First-principles data

crystal & space group & system & functional & remark & result \\
\hline
(2×1)-reconstructed Ge(100) surface with each dimer capped by one SH and one H and all SH on the same side of the row & - & band of the S-H stretch of weakly hydrogen-bonded SH bonded to Ge (one mode per cell) at the reacting site after the step S-H* + SiMe3(NMe2) → S-SiMe3* + HNMe2, 1.3 nm² cell & PBEsol & not checked against measurements; the product may have lower forms; rough, from few k-points & infrared intensity per cell, sum of the two in-plane polarizations 950 km/mol \\
C & Fd-3m & Be_{C}-Ge_{C} complex, charge -1, spin 1/2, about C3v symmetry, nucleus: C with 3 C at 1.51 to 1.53 Å and 1 Be at 1.61 Å, 2.52 Å from the atom with the most spin, mean of 3 alike & PBEsol on HSE06 geometries & - & ¹³C isotropic hyperfine parameter a_iso 14.3 MHz; ¹³C anisotropic hyperfine parameter b (A∥ = a + 2b) 7.94 MHz; atomic spin population (Voronoi partitioning) 0.066 electrons \\
SnSe2-supported ZrSSe layer (S-Zr-Se bottom to top) in AbC AbC registry & - & sites lettered from the bottom, anions in capitals, strained to a common lattice & LDA & not checked against measurements & valence-band maximum (VBM) vs. vacuum above the slab -6.009 eV; CBM vs. vacuum (top surface) -5.578 eV \\
O at the (114)[1-10] Σ9 STGB of fcc Ir & - & substituting for Ir, 0.8 solute atoms per nm² & LAK + Landauer transport & the same calculation in r2SCAN missed its lab check on pure metals' clean boundaries; a lower structure may exist; may not be converged & additional specific resistance due to the solute 0.032 fΩ m²; RA product 0.601 fΩ m²; R̄ 54.8 %; Landauer G/A 0.9106 ×10¹⁵ S/m² \\
Al1 Ni1 & Pm-3m & C_Ni–O_Ni defect pair, with both C and O off-center,, CsCl type structure, 108-site supercell, 2.79 Å apart, on lattice sites 4.05 Å apart, sharing 2 host neighbours, C beside 1 Ni and 4 Al, O beside 4 Al and 1 Ni & RPBE on rescaled r2SCAN geometries & not checked against measurements; the lone C has another site of nearly the same energy; may include binding to the vacancies beside the guests & binding energy E_b (positive values indicate an attractive interaction) 0.399 eV \\
Si vacancy near the interface of SiO2 on the polar faces of 4H-SiC (model 4) & - & 1.3 Å into the 4H-SiC from interface 2, the C face, (000-1), of 4H-SiC against SiO2, at a site bonded to 4 C & HSE06 & one site in one model; this method missed its lab check & isotropic C-13 hyperfine coupling of the atom with the most spin at charge state -3 165.5 MHz \\
regular Al-O bond near the interface of Al2O3-covered In0.5Ga0.5As(001) (As-terminated) & - & 1.0 Å into the amorphous Al2O3 from interface 1, the upper As-terminated (001) face of In0.5Ga0.5As against Al2O3, total charge 0, reaction: Al-O + NH3 → Al-NH2 + H-O & HISS + transition-state theory with a kT/h prefactor & one path at one site in one model; the bonds that change differ from those named; an end point may not be fully relaxed; not checked against measurements & lg(k_f/s⁻¹), ZPE-corrected, at 125 °C -23.2; lg(k_f/s⁻¹), ZPE-corrected, at 400 °C -8.2 \\
amorphous In-Ga oxide (In:Ga = 3:1) & - & O atom (bonded to 4 In at 2.15 to 2.26 Å), defect-free, quenched sample 5 & LAK on r2SCAN geometries & such values missed their lab check; a learned potential made the glass & NQCC C_Q for ¹⁷O 1.74 MHz \\
As1 B1 & F-43m & substitutional Ca solute on the B site at a coherent (111) twin boundary, a rotation twin, charge -1 & HSE06 on r2SCAN geometries (VASP) & not checked against measurements; a lower structure may be missing; uncertain by about 0.005 eV from the potential step across the fault & dopant segregation energy at the site closest to the fault plane, taken from the side of the polar fault with the lower dopant energy, negative values meaning segregation is favored -0.089 eV; dopant segregation energy at the most favorable site near the fault, taken from the side of the polar fault with the lower dopant energy, negative values meaning segregation is favored -0.586 eV \\
amorphous In-Ga-Zn oxide (In:Ga:Zn = 2:1:2) & - & O atom (bonded to 1 In and 3 Zn; to 2 In and 1 Zn without the defect; 2.48 Å from the defect) at an O vacancy with one H 3.5 Å away (charge -1; as H on metal; the missing O was bonded to 2 In and 1 Zn; the metals nearest to the vacant site are In at 1.6 Å, Zn at 1.7 Å, Zn at 1.8 Å, In at 3.6 Å and Zn at 4.0 Å) & r²SCAN & such values missed their lab check; a learned potential made the glass; metals trap two of the electrons, and in HSE06 such forms are almost never as stable as charge +1 & NQCC C_Q for ¹⁷O 3.93 MHz; asymmetry parameter η of the electric field gradient tensor 0.40 \\
Mo & Im-3m & interstitial-interstitial B–C complex, 108-site supercell, 1.58 Å apart, sharing no host neighbours, B beside 4 Mo, C beside 4 Mo & PBEsol on rescaled r2SCAN geometries & not checked against measurements; the interaction reaches far, so further shells and periodic images may matter & binding energy E_b (positive values indicate an attractive interaction) -0.990 eV \\
N1 Zr1 & Fm-3m & random distribution of Ru on the Zr sublattice, 2.9 per 100 lattice sites, or 6% of the Zr sites & PBEsol & - & shortest Ru–Ru distance 2.63 Å; smallest separation between any ruthenium atom and its nearest zirconium neighbour 2.65 Å; smallest separation between any ruthenium atom and its nearest nitrogen neighbour 1.95 Å; shortest Zr–Zr distance 3.09 Å; smallest separation between any zirconium atom and its nearest nitrogen neighbour 2.07 Å; shortest N–N distance 2.95 Å \\
the gas-phase dissociative ionization e⁻ + Hf(SiH3)(NMe2)3 → Hf(NMe2)3 + SiH3⁺ + 2 e⁻ & - & - & r2SCAN-D4//ωB97X-D3(BJ) & not checked against measurements & thermochemical threshold E_th(0 K) 11.28 eV \\
Si0.5Ge0.5(100)-(2×1), one H per dimer atom, with 2.4 HCl nm⁻² adsorbed & - & 1.23 nm² cell & r2SCAN+rVV10 & a rebuilt layer, which a real surface needn't reach; from a provisional projection; one random arrangement of the alloy & ⟨ICOHP⟩ before modification (intact back bonds to Ge and Si, surface Si receiving 1 added H) -5.34 eV; avg. ICOHP of intact Si–Ge/Si–Si back bonds, after modification, surface Si with 1 added H -5.44 eV \\
single interstitial Rh atom in a-AlN & - & charge 0, mean over cells & PBEsol on r2SCAN geometries & not checked against measurements; a learned potential made the glass & overall barrier to travel 10 Å from the most stable position 3.09 eV \\
gaseous C6F12O & - & name: perfluoro(2-methyl-3-pentanone) & binary-encounter-Bethe (BEB) theory on G0W0 levels//ωB97X-D3(BJ) & this method missed its lab check & peak total electron-impact ionisation cross-section 23.2 Å² \\